Simulation summary

When trigonal ordered Cd0.5Zn0.5Se0.5Te0.5 (P3m1, trigonal) (-0.8% uniaxial strain along [11-20]) is calculated with Stillinger-Weber (force field) (remark: without LO-TO splitting), the highest zone-center phonon is 298 cm⁻¹.

We ran PET-OMat-S (machine-learned potential) on AuCu2AsS4 (P-42m) (remark: without LO-TO splitting) and found that its highest zone-center phonon is 303 cm⁻¹.